Simulation summary

* the aqueous cleavage of the Si-O bond of Si(OH)3-OB(OH)2 (a cluster model of borosilicate glass) by HF, 3 further explicit waters, etchant at 1 mol/L, associative path: ωB97M-V/SMD//B3LYP-D4 (remark: this method missed its lab check) electronic energy of the reactant complex relative to the separated reactants -42.0 kJ/mol, electronic energy of the first transition state relative to the separated reactants (Si-F forms) -9.4 kJ/mol, electronic energy of the first intermediate relative to the separated reactants (adduct) -45.9 kJ/mol, electronic energy of the second transition state relative to the separated reactants (H transfer) -33.2 kJ/mol, electronic energy of the second intermediate relative to the separated reactants (adduct) -39.7 kJ/mol, electronic energy of the third transition state relative to the separated reactants (Si-O breaks) -36.3 kJ/mol
* the aqueous cleavage of the Si-O bond of Si(OH)F2-OSiH3 (a cluster model of SiO2) by OH⁻, 3 further explicit waters, etchant at 1 mol/L, associative path: ωB97M-V/SMD//B3LYP-D4 (remark: this method missed its lab check) electronic energy of the reactant complex relative to the separated reactants -107.4 kJ/mol, electronic energy of the first transition state relative to the separated reactants (Si-O forms and 2 H transfers) -57.3 kJ/mol, electronic energy of the intermediate relative to the separated reactants (adduct) -139.4 kJ/mol, electronic energy of the second transition state relative to the separated reactants (Si-O breaks) -74.8 kJ/mol, electronic energy of the product complex relative to the separated reactants -131.1 kJ/mol
* aqueous cleavage of the Si-O bond of Si(OPO(OH)2)(OSiH3)2-OSiH3 (a cluster model of SiO2) by F⁻, 3 additional explicit H₂O, etchant at 1 mol L⁻¹, associative reaction path: ωB97M-V/SMD//B3LYP-D4 (remark: this method missed its lab check) electronic energy of the reactant complex relative to the separated reactants -89.7 kJ/mol, electronic energy of the first transition state relative to the separated reactants (Si-F forms and H transfer) -84.8 kJ/mol, electronic energy of the intermediate relative to the separated reactants (adduct) -110.6 kJ/mol, electronic energy of the second transition state relative to the separated reactants (Si-O breaks and H transfer) -77.8 kJ/mol, electronic energy of the product complex relative to the separated reactants -94.5 kJ/mol
* Ga(OH)F(H$_2$O)–OGa(OH)$_2$(H$_2$O) + H$_3$O⁺(aq) (Ga–O acid hydrolysis, Ga$_2$O$_3$ cluster model), hydrolysis in 1 M etchant with 3 extra explicit solvent waters: ωB97M-V/SMD//B3LYP-D4 (remark: this method missed its lab check; includes the metal's uptake of water; the metal may hold too few waters; forms with a further bridge, which can be much lower, were left out) electronic energy of the reactant complex relative to the separated reactants -103.1 kJ/mol, electronic energy of the transition state relative to the separated reactants (Ga-O breaks) -59.1 kJ/mol, electronic energy of the product complex relative to the separated reactants -83.7 kJ/mol
* aqueous cleavage of the In-N bond of [In(OH)3-NH2]⁻ (a cluster model of InN in an alkali) by H2O2 (keeping its O-O bond), with 3 extra explicit water molecules and 1 M etchant, route where the new group first attaches to the metal: ωB97M-V/SMD//B3LYP-D4 (remark: this method missed its lab check; includes the metal's uptake of water; the metal may hold too few waters) electronic energy of the reactant complex relative to the separated reactants -135.7 kJ/mol, electronic energy of the first transition state relative to the separated reactants (In-O forms and 2 H transfers) -105.6 kJ/mol, electronic energy of the intermediate relative to the separated reactants (with the bond whole and a new group other than water on the metal) -137.0 kJ/mol, electronic energy of the second transition state relative to the separated reactants (In-N breaks) -99.7 kJ/mol, electronic energy of the product complex relative to the separated reactants -104.1 kJ/mol
* neutral Si–N hydrolysis of Si(NHSiH$_3$)$_3$-NH$_2$ (Si3N4 cluster model) in water, 3 additional explicit water molecules, pure water, associative mechanism: ωB97M-V/SMD//B3LYP-D4 (remark: this method missed its lab check) electronic energy of the reactant complex relative to the separated reactants -34.5 kJ/mol, electronic energy of the first transition state relative to the separated reactants (Si-O forms) 32.2 kJ/mol, electronic energy of the intermediate relative to the separated reactants (adduct) -64.4 kJ/mol, electronic energy of the second transition state relative to the separated reactants (Si-N breaks) -57.4 kJ/mol, electronic energy of the product complex relative to the separated reactants -79.9 kJ/mol
* aqueous cleavage of the Si-N bond of Si(NHSiH3)2F-NHSiH3 (a cluster model of silicon nitride) by H2O2 (keeping its O-O bond), 3 additional explicit H₂O, etchant at 1 mol L⁻¹, associative reaction path: ωB97M-V/SMD//B3LYP-D4 (remark: this method missed its lab check) electronic energy of the reactant complex relative to the separated reactants -29.9 kJ/mol, electronic energy of the first transition state relative to the separated reactants (Si-O forms and H transfer) -4.9 kJ/mol, electronic energy of the first intermediate relative to the separated reactants (adduct) -5.4 kJ/mol, electronic energy of the second transition state relative to the separated reactants (H transfer) -5.2 kJ/mol, electronic energy of the second intermediate relative to the separated reactants (adduct) -45.7 kJ/mol, electronic energy of the third intermediate relative to the separated reactants (adduct) -44.2 kJ/mol
* aqueous cleavage of the In-O bond of In(OH)2(H2O)-OSi(OH)3 (a cluster model of a silicate of In) by water, hydrolyzed in pure water, 3 more waters included explicitly: ωB97M-V/SMD//B3LYP-D4 (remark: this method missed its lab check; includes the metal's uptake of water; the metal may hold too few waters; forms with a further bridge, which can be much lower, were left out) electronic energy of the reactant complex relative to the separated reactants -91.5 kJ/mol, electronic energy of the transition state relative to the separated reactants (In-O breaks) -61.9 kJ/mol, electronic energy of the product complex relative to the separated reactants -74.5 kJ/mol
* aqueous cleavage of the Si-O bond of Si(OH)3-OH by HF with HCl, with 3 extra water molecules treated explicitly, 1 mol L⁻¹ preassembled etchant, via an associative pathway: ωB97M-V/SMD//B3LYP-D4 (remark: this method missed its lab check) electronic energy of the reactant complex relative to the separated reactants -50.3 kJ/mol, electronic energy of the first transition state relative to the separated reactants (Si-F forms and H transfer) -16.6 kJ/mol, electronic energy of the first intermediate relative to the separated reactants (adduct) -38.8 kJ/mol, electronic energy of the second transition state relative to the separated reactants (2 H transfers) -27.2 kJ/mol, electronic energy of the second intermediate relative to the separated reactants (adduct) -65.6 kJ/mol, electronic energy of the third intermediate relative to the separated reactants (adduct) -65.9 kJ/mol
* GeH$_2$(OH)–SGeH$_3$ + H$_3$O⁺(aq) (Ge–S acid hydrolysis, GeS$_2$ cluster model), reactants plus 3 explicit H2O, etchant conc. 1 M, direct non-adduct route: ωB97M-V/SMD//B3LYP-D4 (remark: this method missed its lab check; probably too high, as the hydronium must stay beside the bond) electronic energy of the reactant complex relative to the separated reactants -42.2 kJ/mol, electronic energy of the transition state relative to the separated reactants (Ge-O forms, Ge-S breaks and 2 H transfers) 48.9 kJ/mol, electronic energy of the product complex relative to the separated reactants -10.7 kJ/mol
* Si-Si bond cleavage by aqueous HF in the SiH(GeH$_3$)(SiH$_3$)-SiH$_3$ cluster model of SiGe, 3 additional explicit H₂O, etchant at 1 mol L⁻¹, associative reaction path: ωB97M-V/SMD//B3LYP-D4 (remark: this method missed its lab check) electronic energy of the reactant complex relative to the separated reactants -21.7 kJ/mol, electronic energy of the first transition state relative to the separated reactants (Si-F forms and 2 H transfers) 31.9 kJ/mol, electronic energy of the intermediate relative to the separated reactants (adduct) 30.0 kJ/mol, electronic energy of the second transition state relative to the separated reactants (Si-Si breaks and H transfer) 81.9 kJ/mol, electronic energy of the product complex relative to the separated reactants -82.8 kJ/mol
* OH⁻-induced rupture of the Si–F bond of SiH$_3$-F in aqueous media, 3 additional explicit H₂O, etchant at 1 mol L⁻¹, associative reaction path: ωB97M-V/SMD//B3LYP-D4 (remark: this method missed its lab check) electronic energy of the reactant complex relative to the separated reactants -14.0 kJ/mol, electronic energy of the intermediate relative to the separated reactants (adduct) -88.1 kJ/mol, electronic energy of the second transition state relative to the separated reactants (Si-F breaks) -80.3 kJ/mol, electronic energy of the product complex relative to the separated reactants -93.5 kJ/mol